formula & case & method & remark & log10 of the ratio of the uptake rate on bare Si to that on Al2O3 at 400 °C \\
\hline
bare Si(100) in the p(2×2) buckled-dimer reconstruction relative to OH-terminated amorphous Al2O3 (7.2 groups/nm²) & initial uptake of BCl3 with no inhibitor, precursor at 10 Pa & transition-state theory on rev-vdW-DF2//r2SCAN+rVV10 (no better than guessing on published processes) & this method missed its lab check on sticking probabilities; first steps on ideal surfaces, not a film's selectivity; one patch of a glass that a learned potential made; the slab has a lower form; this approach missed its lab check on selectivity; uptake on bare Si may be too high & -0.8 \\